Simulation summary

| crystal | space group | method | remark | result |
|---|---|---|---|---|
| ZnRuP₂ | R3m | GGA-PBEsol | - | density of states within about 0.2 eV of the Fermi level 0.701 states/eV per atom; mean Fermi velocity 3.870 10⁵ m/s |
| Pb3NBi | Pm-3m | r²SCAN | doubtful | density of states within about 0.2 eV of the Fermi level 0.469 states/eV per atom |